compound & case & theory & result \\
\hline
second transition state in the aqueous cleavage of the Si-O bond of SiF2-O in the ring SiF2O(SiH2O) (a cluster model of strained SiO2) by water (helped by H3PO4) & 3 further explicit waters, etchant at 1 mol/L, associative path; at this point: Si-O breaks and 2 H transfers & B3LYP-D4/C-PCM & silicon–oxygen separation along the bond to the leaving group 1.845 Å; imaginary-mode frequency νi (magnitude) 618 cm-1 \\
first intermediate in the aqueous cleavage of the Si-O bond of Si(CH2OH)(OH)2-OSiH3 (a cluster model of a low-k film or a silane's monolayer) by HF & 3 further explicit waters, etchant at 1 mol/L, associative path; at this point: adduct & B3LYP-D4/C-PCM & silicon–oxygen separation along the bond to the leaving group 1.761 Å; interatomic distance between Si and F in the new bond 1.793 Å; angle of the new bond relative to the bond to the leaving group 179 deg \\
fourth intermediate in the aqueous cleavage of the Si-O bond of SiF3-OSiH3 (a cluster model of SiO2) by F⁻ & 6 further explicit waters, etchant at 1 mol/L, associative path; at this point: adduct & B3LYP-D4/C-PCM & silicon–oxygen separation along the bond to the leaving group 1.925 Å \\
second transition state in the aqueous cleavage of the Si-O bond of Si-OH at a corner of the cage Si4O6, whose other corners bear H (a cluster model of SiO2) by acid hydrolysis with H3O⁺ & 3 further explicit waters, etchant at 1 mol/L, associative path; at this point: H transfer & B3LYP-D4/C-PCM & silicon–oxygen separation along the bond to the leaving group 1.711 Å; imaginary-mode frequency νi (magnitude) 301 cm-1 \\
third transition state in the aqueous cleavage of the Si-O bond of Si(OSiH3)2(O⁻)-OSiH3 (a cluster model of SiO2 in an alkali) by water (helped by H3PO4) & 3 further explicit waters, etchant at 1 mol/L, associative path; at this point: H transfer & B3LYP-D4/C-PCM & silicon–oxygen separation along the bond to the leaving group 1.867 Å; imaginary-mode frequency νi (magnitude) 598 cm-1 \\
first transition state in the aqueous cleavage of the Si-O bond of SiF3-OGa(OH)2(H2O) (a cluster model of a silicate of Ga) by water & 3 further explicit waters, in pure water, associative path; at this point: Si-O forms and H transfer & B3LYP-D4/C-PCM & silicon–oxygen separation along the bond to the leaving group 1.606 Å; imaginary-mode frequency νi (magnitude) 610 cm-1; bond-forming Si–O distance 1.898 Å; angle between the forming bond and the leaving-group bond 91 deg \\
first intermediate in the aqueous cleavage of the Si-O bond of SiF3-OZr(OH)3 (a cluster model of a silicate of Zr) by HF with H3O⁺ & 3 further explicit waters, etchant at 1 mol/L, its parts already together, associative path; at this point: adduct & B3LYP-D4/C-PCM & silicon–oxygen separation along the bond to the leaving group 1.635 Å \\
the third transition state in the aqueous cleavage of the Si-O bond of SiF3-OSi(OH)3 (a cluster model of SiO2) by F⁻ & 2 further explicit waters, etchant at 1 mol/L, associative path; at this point: 2 H transfers & B3LYP-D4/C-PCM & silicon–oxygen separation along the bond to the leaving group 1.871 Å; imaginary-mode frequency νi (magnitude) 488 cm-1 \\
transition state 2 of the aqueous H3O⁺ acid hydrolysis cleaving Si-O in Si(OH)2F-OSi(OH)3, a cluster representing SiO2 & no further explicit waters, etchant at 1 mol/L, associative path; at this point: Si-O breaks and H transfer & B3LYP-D4/C-PCM & silicon–oxygen separation along the bond to the leaving group 2.275 Å; imaginary-mode frequency νi (magnitude) 136 cm-1 \\
the first intermediate in the aqueous cleavage of the Si-O bond of Si(CF3)(OH)2-OSiH3 (a cluster model of a low-k film or a silane's monolayer) by acid hydrolysis with H3O⁺ & 3 further explicit waters, etchant at 1 mol/L, associative path; at this point: adduct & B3LYP-D4/C-PCM & silicon–oxygen separation along the bond to the leaving group 1.628 Å \\
first transition state in the aqueous cleavage of the Si-O bond of Si(OH)2F-OH by water (helped by H3PO4) & 3 further explicit waters, etchant at 1 mol/L, associative path; at this point: Si-O forms & B3LYP-D4/C-PCM & silicon–oxygen separation along the bond to the leaving group 1.632 Å; imaginary-mode frequency νi (magnitude) 139 cm-1; bond-forming Si–O distance 2.228 Å; angle between the forming bond and the leaving-group bond 86 deg \\
second transition state in the aqueous cleavage of the Si-O bond of Si-OH at a bridgehead of the cage Si(OSiH2O)3SiH (a cluster model of SiO2) by acid hydrolysis with H3O⁺ & 3 further explicit waters, etchant at 1 mol/L, associative path; at this point: Si-O breaks and H transfer & B3LYP-D4/C-PCM & silicon–oxygen separation along the bond to the leaving group 2.018 Å; imaginary-mode frequency νi (magnitude) 443 cm-1 \\
the intermediate in the aqueous cleavage of the Si-O bond of Si(CF3)(OH)2-OSiH3 (a cluster model of a low-k film or a silane's monolayer) by F⁻ & 3 further explicit waters, etchant at 1 mol/L, associative path; at this point: adduct & B3LYP-D4/C-PCM & silicon–oxygen separation along the bond to the leaving group 1.676 Å; interatomic distance between Si and F in the new bond 1.734 Å; angle of the new bond relative to the bond to the leaving group 91 deg \\
second intermediate in the aqueous cleavage of the Si-O bond of Si(OH)3-OCH3 (a cluster model of deposited SiO2) by H3PO4 & 3 further explicit waters, etchant at 1 mol/L, associative path; at this point: adduct & B3LYP-D4/C-PCM & silicon–oxygen separation along the bond to the leaving group 1.962 Å \\
second intermediate in the aqueous cleavage of the Si-O bond of SiF3-OSiH3 (a cluster model of SiO2) by water (helped by acetic acid) & 3 further explicit waters, etchant at 1 mol/L, associative path; at this point: adduct & B3LYP-D4/C-PCM & silicon–oxygen separation along the bond to the leaving group 1.738 Å \\
the second transition state in the aqueous cleavage of the Si-O bond of Si(OH)2F-OSi(OH)3 (a cluster model of SiO2) by HF2⁻ & 2 further explicit waters, etchant at 1 mol/L, associative path; at this point: Si-O breaks and H transfer & B3LYP-D4/C-PCM & silicon–oxygen separation along the bond to the leaving group 1.956 Å; imaginary-mode frequency νi (magnitude) 92 cm-1 \\
third intermediate in the aqueous cleavage of the Si-O bond of SiF3-OAl(OH)3⁻ (a cluster model of a silicate of Al) by water (helped by H3PO4) & 3 further explicit waters, etchant at 1 mol/L, associative path; at this point: adduct & B3LYP-D4/C-PCM & silicon–oxygen separation along the bond to the leaving group 1.778 Å \\
1st TS of Si-O scission in SiO2 wet etching (etchant H3PO4, water solvent, cluster model Si(OSiH3)F2-OSiH3) & 2 further explicit waters, etchant at 1 mol/L, associative path; at this point: Si-O forms & B3LYP-D4/C-PCM & silicon–oxygen separation along the bond to the leaving group 1.619 Å; imaginary-mode frequency νi (magnitude) 89 cm-1; bond-forming Si–O distance 2.154 Å; angle between the forming bond and the leaving-group bond 84 deg \\
intermediate in the aqueous cleavage of the Si-O bond of SiH(CH3)2-OSiH3 (a cluster model of a silylated oxide or low-k film) by OH⁻ & 3 further explicit waters, etchant at 1 mol/L, associative path; at this point: adduct & B3LYP-D4/C-PCM & silicon–oxygen separation along the bond to the leaving group 1.932 Å \\
third transition state in the aqueous cleavage of the Si-O bond of Si(NH2)(OH)2-OSiH3 (a cluster model of silicon oxynitride) by HF with HCl & 3 further explicit waters, etchant at 1 mol/L, its parts already together, associative path; at this point: Si-O breaks & B3LYP-D4/C-PCM & silicon–oxygen separation along the bond to the leaving group 2.270 Å; imaginary-mode frequency νi (magnitude) 156 cm-1 \\
SiO2 cluster model SiF3-OSiH3 in the intermediate state of its Si–O bond-breaking reaction with HF in water & no further explicit waters, etchant at 1 mol/L, associative path; at this point: adduct & B3LYP-D4/C-PCM & silicon–oxygen separation along the bond to the leaving group 1.937 Å \\
first saddle point on the aqueous acid-hydrolysis path with H3O⁺ for Si-O bond cleavage in the SiO2 model cluster Si(OSiH3)(OH)2-OSiH3 & 6 further explicit waters, etchant at 1 mol/L, associative path; at this point: Si-O forms & B3LYP-D4/C-PCM & silicon–oxygen separation along the bond to the leaving group 1.676 Å; imaginary-mode frequency νi (magnitude) 125 cm-1; bond-forming Si–O distance 2.310 Å; angle between the forming bond and the leaving-group bond 179 deg \\
transition state 2 of the aqueous H3O⁺ acid hydrolysis cleaving Si-O in Si(OH)F2-OSiH3, a cluster representing SiO2 & 1 further explicit water, etchant at 1 mol/L, associative path; at this point: H transfer & B3LYP-D4/C-PCM & silicon–oxygen separation along the bond to the leaving group 1.803 Å; imaginary-mode frequency νi (magnitude) 121 cm-1 \\
gas-phase reaction SiBr4 + CH3CH(CH3)OH → SiBr3OCH(CH3)2 + HBr & - & ωB97X-D3(BJ) & d(Si–O) of the new bond in the first product 1.61 Å; MBO(Si–O) for the new bond in the first product 1.32; partial atomic charge (Hirshfeld) on Si in product 1 0.34 e; length of the newly formed H–Br bond in the second product 1.42 Å; MBO(H–Br) for the new bond in the second product 0.99 \\
second transition state in the aqueous cleavage of the Si-O bond of Si((CH2)3NH2)(OH)2-OSiH3 (a cluster model of a low-k film or a silane's monolayer) by H3PO4 & 3 further explicit waters, etchant at 1 mol/L, associative path; at this point: Si-O breaks and H transfer & B3LYP-D4/C-PCM & silicon–oxygen separation along the bond to the leaving group 1.937 Å; imaginary-mode frequency νi (magnitude) 772 cm-1 \\
fifth transition state in the aqueous cleavage of the Si-O bond of SiF3-OHf(OH)3 (a cluster model of a silicate of Hf) by water (helped by H3PO4) & 3 further explicit waters, etchant at 1 mol/L, associative path; at this point: Si-O breaks & B3LYP-D4/C-PCM & silicon–oxygen separation along the bond to the leaving group 2.499 Å; imaginary-mode frequency νi (magnitude) 92 cm-1 \\